[LDA] Ti₂WAgAl₈ [P4mm]: N(E) within ~0.4 eV of EF = 0.573 states/eV per atom, maximum local spin moment = 0.000 μB
[MS-B86bl] Mg₃Sc₂Au₂Zn [P4̄m2], V_Sc (q = 0), 32-site supercell: N(E) within ~0.4 eV of EF = 0.542 states/eV per atom
[PBEsol] LaNi₄B [P3̄1m], P_B, 1/6 substitution: N(E) within ~0.4 eV of EF = 0.579 states/eV per atom
[r2SCAN] Au₇Ag₃ [C2/m]: N(E) within ~0.4 eV of EF = 0.251 states/eV per atom